The band of the bend of OH bonded to Si (mixed with the Si-O stretch of OH bonded to Si; motion of the slab's own bonds; the lower in wavenumber of 2 such; one mode per cell) at the reacting site after the step O-SiMe3* + [AlMe2(OiPr)]2 → O-Al2Me3(OiPr)2* + SiMe4 (earlier: SiMe3(NMe2) binds at O-H and loses NMe2 as HNMe2) on hydroxylated α-cristobalite SiO$_2$(101) (single silanols, 4.9 OH/nm²) (1.6 nm² cell) was studied in r2SCAN+rVV10 (remark: not checked against measurements; the product may have lower forms), where its infrared intensity (per cell, field normal to the surface) equals 2.9 km/mol. wz-AlN:Ga,Lu with 16.7% Ga and 16.7% Lu as percentages of all cation sites (stress-free, one quasi-random Al32Ga8Lu8N48 cell, uniform polarization reversal through the layered hexagonal structure) was studied in HSE06 on r2SCAN+rVV10 geometries, where its calculated band gap (at the transition state) equals 3.40 eV. Within r2SCAN+rVV10, In/Gd co-doped zinc-blende AlN (8.33% In and 8.33% Gd, as fractions of cation sites) (stress-free, one quasi-random Al40In4Gd4N48 cell) is found to have an effective coordination number of Al of 4.0, a mean bond length of Al of 1.905 Å, an effective coordination number of Gd of 4.0, a mean bond length of Gd of 2.217 Å, an effective coordination number of In of 4.0 and a mean bond length of In of 2.132 Å. Within r2SCAN+rVV10//rev-vdW-DF2, the reaction Al(CH3CH(CH2)CH3)3Cl* + NiCl* → Al(CH3CH(CH2)CH3)2Cl* + Ni(CH3CH(CH2)CH3)Cl* on Al-terminated Ni2Al3(10-11) (remark: the same calculation in rev-vdW-DF2 missed its lab check; the saddle is only one stage's, and another may be higher; DFT didn't follow the whole path; the saddle is mainly another motion than the bond's breaking) is found to have an activation barrier from the separately adsorbed reactants of 0.72 eV. An Al atom (in C2H6Al; bonded to 2 C, and to 2 O of the surface) of the adsorbed product of the step O-H* + AlMe3 → O-AlMe2* + CH4 on GaN(0001) with 75% OH and 25% H$_2$O on the top-layer Ga sites (coverage 0.95 per nm²) was studied in r2SCAN ΔSCF on r2SCAN+rVV10 geometries (remark: not checked against measurements; the slab has an unscreened polarization field; the surface is metastable, as it has a lower form; the product may have lower forms), where its core-level Al 2p3/2 binding-energy shift (relative to Al bonded to 3 C in gaseous AlMe3) equals -1.07 eV, its initial-state part of the Al 2p3/2 shift (relative to Al bonded to 3 C in gaseous AlMe3) equals 0.17 eV and its final-state (screening) part of the Al 2p3/2 shift (relative to Al bonded to 3 C in gaseous AlMe3) equals -1.24 eV. the aqueous cleavage of the Ta-O bond of TaO(OH)2-OTaO(OH)2 (a cluster model of Ta2O5) by water (4 further explicit waters, in pure water, hydrolysis) was studied in r2SCAN-D4/SMD//B3LYP-D4 (remark: this method missed its lab check; the metal has fewer neighbors than in many solids, so may react far more easily than its film; the metal may hold too few waters; ωB97M-V's barriers on metals are below measured ones; forms with a further bridge, which can be much lower, were left out), where its Gibbs energy barrier at 25 °C (largest rise from the reactants or any minimum reached first) equals 64.3 kJ/mol and its log10 of the Eyring rate per bond in s⁻¹ (25 °C, in pure water) equals 1.5. Within r²SCAN, the F$_{i}$–C$_{i}$ complex in 4H-SiC (in its lowest form at each charge) (remark: not checked against measurements) is found to have a transition level above valence band (-2/-3) of 2.55 eV, a pressure coefficient of the transition level's height above the valence band (-2/-3) of 15 meV/GPa and a pressure coefficient of the transition level's depth below the conduction band (-2/-3) of -12 meV/GPa. Within LAK ΔSCF on r2SCAN geometries, an In atom (neighbours O at 2.15, 2.16, 2.16 and 2.23 Å; H at 1.68 Å; nearest metal Ga at 2.87 Å; 1.68 Å from the defect) at an O vacancy holding one H (charge -1; as H on metal; the missing O was bonded to 1 In and 2 Ga; nearest metals Ga at 1.4 Å, Ga at 1.6 Å, In at 2.4 Å, Ga at 2.9 Å and Ga at 3.4 Å) in amorphous In-Ga oxide (In:Ga = 1:5) (remark: not checked against measurements; a learned potential made the glass; metals trap two of the electrons, and in HSE06 such forms are almost never as stable as charge +1; without the cell's charged background, about 0.2 eV higher per unit of positive charge) is found to have a core-level In 3d binding-energy shift (relative to its element's mean in the defect-free film) of -0.38 eV.